a-InGaZnO₄, Ga atom (bonded to 5 O; 3.79 Å from the defect) at interstitial H (charge -1; as H on metal; nearest metals Zn at 1.6 Å, In at 2.0 Å, Zn at 2.5 Å, Zn at 2.5 Å and Ga at 3.0 Å) / LAK on r2SCAN geometries (remark: such values missed their lab check; a learned potential made the glass; usually not the lowest form at this charge) / ⁷¹Ga C_Q: -28.5 MHz